Crystal & Case & Theory & Remark & Result \\
\hline
amorphous In-Ga oxide (In:Ga = 2:1) & In atom (bonded to 5 O; to 4 O without the defect; 3.59 Å from the defect) at an O vacancy holding two H (charge +2; as one H on metal and a hydroxyl; the missing O was bonded to 1 In and 2 Ga; nearest metals Ga at 1.8 Å, Ga at 2.0 Å, In at 2.6 Å, In at 3.3 Å and In at 3.3 Å) & LAK on r2SCAN geometries & such values missed their lab check, which had only other elements; a learned potential made the glass; includes a lasting rearrangement of the glass; the sign means little, as η is near 1 & ¹¹⁵In quadrupole coupling C_Q (eQV_zz/h) -246 MHz \\
a-InGaO (In:Ga = 1:2) & In atom (bonded to 5 O and 1 H; to 6 O without the defect; 1.97 Å from the defect) at interstitial H (charge -1; as H on metal; nearest metals In at 1.9 Å, In at 2.0 Å, Ga at 3.2 Å, Ga at 3.2 Å and In at 3.5 Å) & DFT-r2SCAN & such values missed their lab check, which had only other elements; a learned potential made the glass; usually not the lowest form at this charge; includes a lasting rearrangement of the glass & ¹¹⁵In quadrupole coupling C_Q (eQV_zz/h) -132 MHz; asymmetry parameter of the nuclear quadrupole interaction 0.24 \\
a-InGaO (In:Ga = 3:1) & In atom (bonded to 4 O and 1 H; to 5 O without the defect; 1.91 Å from the defect) at an O vacancy holding one H (charge +1; as H on metal; the missing O was bonded to 3 In and 1 Ga; nearest metals In at 2.0 Å, In at 2.1 Å, Ga at 2.1 Å, In at 2.7 Å and Ga at 3.7 Å) & HSE06 on r2SCAN geometries & such values missed their lab check, which had only other elements; a learned potential made the glass & ¹¹⁵In quadrupole coupling C_Q (eQV_zz/h) 143 MHz \\
a-In–Ga–Zn–O with cation ratio In:Ga:Zn = 4:1:1 & In atom (bonded to 5 O; to 6 O without the defect; 2.51 Å from the defect) at an O vacancy (charge +2; the missing O was bonded to 3 In and 2 Zn; nearest metals In at 2.3 Å, Zn at 2.5 Å, In at 2.5 Å, Zn at 2.5 Å and In at 2.6 Å) & DFT-r2SCAN & such values missed their lab check, which had only other elements; a learned potential made the glass; includes a lasting rearrangement of the glass & ¹¹⁵In quadrupole coupling C_Q (eQV_zz/h) 185 MHz; asymmetry parameter of the nuclear quadrupole interaction 0.75 \\